First-principles data

We ran HSE06 on r2SCAN geometries on a Ga atom (bonded to 4 O; 3.83 Å from the defect) at an O vacancy holding one H (charge +1; as H on metal; the missing O was bonded to 1 In, 1 Ga and 1 Zn; nearest metals Zn at 2.0 Å, Ga at 2.0 Å, In at 2.5 Å, Ga at 2.7 Å and Ga at 3.1 Å) in am-InGaZnO4 (remark: such values missed their lab check; a learned potential made the glass) and found that its gallium-71 quadrupolar coupling C_Q is 29.5 MHz.